{"compound": "Hf2ZrNbO8", "space_group": "P-4m2", "system": "+0.5% biaxial strain in the (110) plane", "method": "rev-vdW-DF2", "remark": "doubtful", "near-Fermi-level density of states (DOS, window half-width ≈ 0.4 eV) [states/eV per atom]": 0.260}
{"compound": "WTiS4", "space_group": "Imma", "system": "at 10 GPa", "method": "GGA-PBEsol", "near-Fermi-level density of states (DOS, window half-width ≈ 0.4 eV) [states/eV per atom]": 0.449}
{"compound": "NbMoTiVO8", "space_group": "Cm", "method": "r²SCAN", "near-Fermi-level density of states (DOS, window half-width ≈ 0.4 eV) [states/eV per atom]": 0.306, "spin polarisation of the electronic states near the Fermi level [%]": 73.90, "maximum local spin moment [μ_B]": 1.169}
{"compound": "HfSnSe4", "space_group": "I41/a", "method": "GGA-PBEsol", "remark": "doubtful", "near-Fermi-level density of states (DOS, window half-width ≈ 0.4 eV) [states/eV per atom]": 0.217}
{"compound": "V5B2Si", "space_group": "I4/mcm", "method": "GGA-PBE", "near-Fermi-level density of states (DOS, window half-width ≈ 0.4 eV) [states/eV per atom]": 0.455}
{"compound": "HfZr2N3", "space_group": "P-3m1", "system": "+2% (0001) biaxial strain", "method": "vdW-DF", "near-Fermi-level density of states (DOS, window half-width ≈ 0.4 eV) [states/eV per atom]": 0.331}
{"compound": "Ag9In2Ga", "space_group": "P2/m", "method": "GGA-PBEsol", "near-Fermi-level density of states (DOS, window half-width ≈ 0.4 eV) [states/eV per atom]": 0.307}
{"compound": "Nb6CP5", "space_group": "P2/m", "system": "pressurized to 9 GPa", "method": "DFT-LDA", "near-Fermi-level density of states (DOS, window half-width ≈ 0.4 eV) [states/eV per atom]": 0.551}
{"compound": "GeSi2C2Sn", "space_group": "P3m1", "method": "DFT-LDA", "near-Fermi-level density of states (DOS, window half-width ≈ 0.4 eV) [states/eV per atom]": 0.255}
{"compound": "CuIn4GaS8", "space_group": "F-43m", "system": "+2% (111) biaxial strain", "method": "DFT-LDA", "near-Fermi-level density of states (DOS, window half-width ≈ 0.4 eV) [states/eV per atom]": 0.078, "E_strain [meV atom⁻¹]": 7.625, "mean biaxial stress (tension positive) [GPa]": 2.894}
{"compound": "RuAl5", "space_group": "R-3c", "method": "DFT-LDA", "near-Fermi-level density of states (DOS, window half-width ≈ 0.4 eV) [states/eV per atom]": 0.450}
{"compound": "TiCrC2", "space_group": "R-3m", "method": "GGA-PBEsol", "remark": "doubtful", "near-Fermi-level density of states (DOS, window half-width ≈ 0.4 eV) [states/eV per atom]": 0.597}
{"compound": "HfZrC2", "space_group": "Fd-3m", "method": "GGA-PBE", "near-Fermi-level density of states (DOS, window half-width ≈ 0.4 eV) [states/eV per atom]": 0.153}
{"compound": "TaNb3S8", "space_group": "P2/m", "system": "+0.75% (001) biaxial strain", "method": "GGA-PBEsol", "near-Fermi-level density of states (DOS, window half-width ≈ 0.4 eV) [states/eV per atom]": 0.559, "E_strain [meV atom⁻¹]": 1.132, "mean biaxial stress (tension positive) [GPa]": 1.306}
{"compound": "LuSbP", "space_group": "C2", "system": "in the unit cell of LuSbAs", "method": "rSCAN", "near-Fermi-level density of states (DOS, window half-width ≈ 0.4 eV) [states/eV per atom]": 0.258}
{"compound": "NaVS2", "space_group": "C2/m", "system": "+1.5% (001) biaxial strain", "method": "GGA-PBE", "near-Fermi-level density of states (DOS, window half-width ≈ 0.4 eV) [states/eV per atom]": 0.685, "maximum local spin moment [μ_B]": 1.754}
{"compound": "NbZrCrN3", "space_group": "P3m1", "method": "AM05", "near-Fermi-level density of states (DOS, window half-width ≈ 0.4 eV) [states/eV per atom]": 0.413, "maximum local spin moment [μ_B]": 2.315}
{"compound": "PbSi2Ge3", "space_group": "C222", "system": "-3% (010) biaxial strain", "method": "GGA-PBEsol", "near-Fermi-level density of states (DOS, window half-width ≈ 0.4 eV) [states/eV per atom]": 0.090}
{"compound": "WMo3N2", "space_group": "C2/m", "system": "-1% biaxial strain in the (010) plane", "method": "DFT-LDA", "near-Fermi-level density of states (DOS, window half-width ≈ 0.4 eV) [states/eV per atom]": 0.560, "E_strain [meV atom⁻¹]": 4.923, "mean biaxial stress (tension positive) [GPa]": -6.583}
{"compound": "W2V2Se3Te5", "space_group": "P3m1", "method": "BLYP", "near-Fermi-level density of states (DOS, window half-width ≈ 0.4 eV) [states/eV per atom]": 0.338, "spin polarisation of the electronic states near the Fermi level [%]": -19.30, "maximum local spin moment [μ_B]": 1.016}
{"compound": "WZr2SnS8", "space_group": "C2/m", "method": "GGA-PBE", "near-Fermi-level density of states (DOS, window half-width ≈ 0.4 eV) [states/eV per atom]": 0.322}
{"compound": "BiO2", "space_group": "I41/amd", "method": "WC", "near-Fermi-level density of states (DOS, window half-width ≈ 0.4 eV) [states/eV per atom]": 0.300}
{"compound": "Ni4GeSi3", "space_group": "P21", "system": "(001)-plane biaxial strain: -4.5%, cell clamped out of plane", "method": "GGA-PBEsol", "near-Fermi-level density of states (DOS, window half-width ≈ 0.4 eV) [states/eV per atom]": 0.242, "mean biaxial stress (tension positive) [GPa]": -19.77}
{"compound": "GeSi11C2", "space_group": "R3m", "system": "+2.4% (0001) biaxial strain", "method": "GGA-PBEsol", "near-Fermi-level density of states (DOS, window half-width ≈ 0.4 eV) [states/eV per atom]": 0.102, "E_strain [meV atom⁻¹]": 11.48, "mean biaxial stress (tension positive) [GPa]": 4.402}